Compound  Space group  Method  Elastic Debye temperature [K]
SnCo  Pm-3m, No. 221  DFT (LDA)  221.1